* cubic Sr2FeTiO6 (Fm-3m): r2SCAN+U avg. Bader charge (Sr) 1.63 e, avg. Bader charge (Fe) 1.98 e, avg. Bader charge (Ti) 2.34 e, avg. Bader charge (O) -1.26 e
* Ba4AgAu3 (Pm): DFT-r2SCAN mean Ba Bader volume 31.0 Å^3, mean Ag Bader volume 35.3 Å^3, mean Au Bader volume 37.8 Å^3
* orthorhombic ScCmSe3 (Cmcm): DFT-r2SCAN E_form -2.02 eV atom⁻¹
* monoclinic KB3SeO7 (P21/c): DFT-r2SCAN mean K Bader volume 20.0 Å^3, mean B Bader volume 1.5 Å^3, mean Se Bader volume 17.5 Å^3, mean O Bader volume 17.1 Å^3
* hexagonal Ba3InCl3F6 (P63/m): DFT-r2SCAN mean Ba Bader volume 23.9 Å^3, mean In Bader volume 11.4 Å^3, mean Cl Bader volume 31.5 Å^3, mean F Bader volume 14.0 Å^3
* Bi2Se2S (R3m): r2SCAN+rVV10 number of electrons in occupied 6s states per Bi atom 2.0, occupied Bi 6s band center relative to the valence band maximum -10.29 eV, number of electrons in occupied 6p states per Bi atom 2.3, number of electrons in occupied 4p states per Se atom 4.5, occupied Se 4p band center relative to the valence band maximum -2.29 eV, number of electrons in occupied 3p states per S atom 4.6
* Zr3Sn2S8 (C2/m): r2SCAN + SOC valence-band spin splitting Δv 0.00 meV, spin-splitting parameter α of the valence band 0.00 eV Å, magnitude of the conduction-band spin splitting 0.00 meV, conduction-band spin-splitting coefficient α 0.00 eV Å
* La4Co2Cu (Cmcm): DFT-r2SCAN magnitude of the Cu quadrupole coupling constant 7.37 MHz, max. NQR freq. (Cu) 3.90 MHz
* BaN (C2/m): r2SCAN+rVV10 cell volume per atom 29.4 Å³ per atom
* hexagonal Ti2Cu3Si (P63/mmc): DFT-r2SCAN E_form -0.37 eV atom⁻¹
* orthorhombic Ca2AuGe3 (Fddd): DFT-r2SCAN mean Ca Bader volume 14.6 Å^3, mean Au Bader volume 30.2 Å^3, mean Ge Bader volume 25.5 Å^3
* tetragonal SrMgInGe2 (I-4m2): DFT-r2SCAN absorptive part ε2 of the interband dielectric function averaged from 800 to 2500 nm 16